DFT results

According to hybrid DFT (HSE06), the Co(Al) defect in alpha-Al₂O₃ (charge -1, spin 3/2, about C3 symmetry) has a N↑ − N↓ summed over all Al atoms of 0.01 electrons, a N↑ − N↓ summed over all Co atoms of 2.71 electrons and a N↑ − N↓ summed over all O atoms of 0.28 electrons.
At the r2SCAN on HSE06 geometries level, the Mg(Al)–Li(Al) center in AlN (charge 0, spin 3/2, about Cs symmetry) shows a N↑ − N↓ summed over all Al atoms of 0.00 electrons, a N↑ − N↓ summed over all Li atoms of 0.10 electrons, a N↑ − N↓ summed over all Mg atoms of 0.01 electrons and a N↑ − N↓ summed over all N atoms of 2.89 electrons.